Simulation summary

compound	space group	theory	result
NiPt3B2	Pm	r2SCAN	avg. Bader vol. (Ni) 10.5 Å^3; avg. Bader vol. (Pt) 16.8 Å^3; avg. Bader vol. (B) 6.2 Å^3
SrYAgS3	Cmcm	r2SCAN	avg. Bader vol. (Ag) 18.9 Å^3; avg. Bader vol. (Sr) 19.2 Å^3; avg. Bader vol. (Y) 14.4 Å^3; avg. Bader vol. (S) 28.7 Å^3